| Crystal | Space group | System | Functional | Result |
|---|---|---|---|---|
| AgC6F5 | #63 | applied [001]–[100] shear of +1.12% | PBE0 | computed band gap E_g 4.9 eV |
| calcium scandium oxide Ca3Sc2O6 | #139 | - | MACE-MPA-0 (machine-learned potential) | E_form -3.2 eV per atom |